Calculated properties

LDA gives tetragonal ordered Sr<sub>0.25</sub>Ca<sub>0.75</sub>Mg (P4/mmm, no. 123) a density of states N(E) averaged over approximately E<sub>F</sub> ± 0.4 eV of 0.875 states/eV per atom.
r2SCAN gives a neutral Va<sub>S</sub> center (6-fold site) in cubic Mg<sub>6</sub>CrS<sub>8</sub> (Fm-3m, no. 225) (supercell size: 30 atoms) a density of states N(E) averaged over approximately E<sub>F</sub> ± 0.4 eV of 0.002 states/eV per atom, a cell spin magnetic moment of 6 Bohr magnetons and a largest on-site spin moment of 2.892 Bohr magnetons.
r2SCAN predicts that tetragonal La<sub>2</sub>Y<sub>4</sub>LiAg<sub>5</sub> (I4/mmm, no. 139) has a density of states N(E) averaged over approximately E<sub>F</sub> ± 0.4 eV of 0.833 states/eV per atom and a mixing enthalpy with respect to P4/mmm LaY<sub>2</sub>Ag<sub>3</sub> and P4/mmm LaY<sub>2</sub>Li<sub>3</sub> of -13.59 meV atom⁻¹.
SG4 gives Ta2PtNiCu2Al2 (P-4m2) a density of states N(E) averaged over approximately E<sub>F</sub> ± 0.4 eV of 0.470 states/eV per atom.
r2SCAN+SOC predicts that a Hf<sub>Sc</sub> center in hexagonal ScCu<sub>2</sub>Al<sub>3</sub> (P6/mmm, no. 191) (Hf doping level: 25%) (remark: doubtful: the k-mesh, or the interpolation on it, may be too coarse) has a density of states N(E) averaged over approximately E<sub>F</sub> ± 0.4 eV of 0.289 states/eV per atom.
BLYP gives a neutral Va<sub>Pt</sub> center (next to 1 Pt and 4 Sb) in monoclinic BaPt<sub>2</sub>Sb<sub>2</sub> (C2/m, no. 12) (supercell size: 40 atoms) a density of states N(E) averaged over approximately E<sub>F</sub> ± 0.4 eV of 0.496 states/eV per atom.
HSE12 gives a Ru<sub>Hf</sub> center in tetragonal HfNi<sub>2</sub>Si<sub>2</sub> (I4/mmm, no. 139) (1 in every 5 substituted) a density of states N(E) averaged over approximately E<sub>F</sub> ± 0.4 eV of 0.311 states/eV per atom.
PBEsol gives a Bi<sub>Cu</sub> center (site 2 of 2) in orthorhombic BaCu<sub>3</sub>O<sub>4</sub> (Cmmm, no. 65) (1 in every 12 substituted) (remark: doubtful: the moment doesn't fit the electron count, so bands are partly filled on this k-mesh) a density of states N(E) averaged over approximately E<sub>F</sub> ± 0.4 eV of 0.306 states/eV per atom, a spin polarization P close to the Fermi level of -3.38 %, a cell spin magnetic moment of 0.714 Bohr magnetons and a largest on-site spin moment of 0.347 Bohr magnetons.
r2SCAN gives a Zn<sub>Ag</sub> center (next to 3 Ag, 12 Au and 1 Sr) in monoclinic SrAu<sub>8</sub>Ag<sub>3</sub> (Cm, no. 8) (1 in every 9 substituted) a density of states N(E) averaged over approximately E<sub>F</sub> ± 0.4 eV of 0.248 states/eV per atom.
LDA gives tetragonal MgHfAl<sub>2</sub> (P4/mmm, no. 123) a density of states N(E) averaged over approximately E<sub>F</sub> ± 0.4 eV of 0.346 states/eV per atom.
LDA gives a neutral Fe-on-P antisite (9-fold site) in ZrFe6P4 (P-6m2) (33-atom cell) a density of states N(E) averaged over approximately E<sub>F</sub> ± 0.4 eV of 0.755 states/eV per atom.
PBEsol predicts that a Be<sub>Co</sub> center in cubic CoPt<sub>3</sub> (Pm-3m, no. 221) (1 in every 8 substituted) has a density of states N(E) averaged over approximately E<sub>F</sub> ± 0.4 eV of 1.242 states/eV per atom, a spin polarization P close to the Fermi level of -40.99 % and a largest on-site spin moment of 1.954 Bohr magnetons.
HSE06 gives a neutral Va<sub>Rh</sub> center in full-Heusler LiRhGa<sub>2</sub> (supercell size: 64 atoms) a density of states N(E) averaged over approximately E<sub>F</sub> ± 0.4 eV of 0.277 states/eV per atom.
rMS-RPBEl predicts that tetragonal ZrNbRu<sub>2</sub> (P4/mmm, no. 123) has a density of states N(E) averaged over approximately E<sub>F</sub> ± 0.4 eV of 0.972 states/eV per atom.
HSE06 predicts that a neutral Va<sub>Cu</sub> center (site 3 of 4) in orthorhombic Pt<sub>2</sub>NiCu<sub>9</sub> (Cmmm, no. 65) (supercell size: 24 atoms) has a density of states N(E) averaged over approximately E<sub>F</sub> ± 0.4 eV of 0.287 states/eV per atom.
v2-sregTM gives a Cd<sub>Cu</sub> center in rhombohedral CuInGe<sub>2</sub>O<sub>6</sub> (R3, no. 146) (1 in every 4 substituted) a density of states N(E) averaged over approximately E<sub>F</sub> ± 0.4 eV of 0.072 states/eV per atom.